Task: estimate the PBEsol result for the Mn-decorated Σ3(112)/[1-10] STGB in fcc-Cu (boundary loaded with 1.6 solute atoms per nm²) (remark: the same calculation in r2SCAN missed its lab check).
Answer: energy change on moving the solute from its most stable bulk Cu site to the most stable segregation site (negative if bound) -0.09 eV